Q: What does r2SCAN+D3(BJ) give for Al₄TeSe₂S (space group Pm)?
A: The hole effective mass m_h* harmonically averaged over directions is 0.532 mₑ.

Task: estimate the PBEsol result for NaIF₆ (space group R-3).
Answer: crystal density 3.124 g/cm3

Q: What does DSH give for Cd₂MnI₅Cl (space group Cm) (uniaxially strained by -3% along [100])?
A: The magnetization M is 0.6 μB/atom.

Task: estimate the PBEsol result for LiSiNO (space group Pmmn).
Answer: volume 8 Å³ per atom